DFT results

At the DFT (PBEsol) level, tetragonal ordered VNi5As0.5P0.5 (I4/mmm) shows a net magnetic moment of 0.13 μB/atom.

According to r²SCAN+SOC, a neutral missing silicon atom (site 1 of 3) in monoclinic ordered WGe0.5Si1.5 (P21/m) (24 atoms per supercell) has a density of states within about 0.4 eV of the Fermi level of 0.326 states/eV per atom.